First-principles data

N2 interstitial in amorphous In-Zn oxide with a cation ratio of In:Zn = 1:2, at a site beside a void where it rests at charge 0 as an N2 molecule, with N bonded to In at 2.40 Å, and N bonded to Zn at 2.35 Å, Fermi level at the conduction band minimum, against N2 gas
functional: HSE06
remark: a learned potential made the glass; not checked against measurements; without dispersion; one site in one model
defect formation energy, q = 0: 1.64 eV

O at an interstitial site in amorphous In-Zn oxide (In:Zn = 1:3 at. ratio), at a site where it rests at charge 0 as a peroxide ion, with O bonded to Zn at 2.07 Å, In at 2.28 Å, In at 2.41 Å, and O bonded to Zn at 2.05 Å, Zn at 2.10 Å, In at 2.22 Å, Fermi level at the conduction band minimum, against ½O2
functional: DD-PBE0
remark: a learned potential made the glass; not checked against measurements, and a related check on crystals missed; a single hole may be bound too weakly; one site in one model
defect formation energy, q = -1: -0.09 eV

F_O in amorphous In-Ga-Zn-O (In:Ga:Zn = 2:2:1), O site with O–In bonds of 2.04, 2.06 and 2.07 Å before defect formation, εF at the CBM, μ = ½E(F2) and ½E(O2)
functional: r2SCAN
remark: a learned potential made the glass; not checked against measurements; one site in one model; in a larger cell the conduction band may take its electrons
defect formation energy, q = -1: 0.68 eV

atomic Si adsorbed on Si-terminated PtSi(011) (axes b < a < c)
functional: optB88-vdW//rev-vdW-DF2
remark: the same calculation in rev-vdW-DF2 missed its lab check
energy of formation from SiH4(g) and H2(g): 0.16 eV